Simulation summary

| crystal | symmetry | case | theory | result |
|---|---|---|---|---|
| TaSTe | #216 | - | PBE | D_calc 7.528 g/cm³; average distance from each atom to its closest neighbor 2.596 Å; a-axis length 10.63 Å; average Ta-site bond length (3 nearest neighbors) 2.429 Å |
| SnGe4Si | #44 | (001) plane strained biaxially by -2% | PBEsol | mean biaxial stress (tension positive) -2.451 GPa |
| Ta2ZrC3 | I4/mmm | - | LDA | theoretical energy gap 0.00 eV |
| In2SbI | #186 | (0001) plane strained biaxially by +1% | PET-OMat-S+D3(BJ) (machine-learned potential) | volume per atom 40.7 Å³/atom |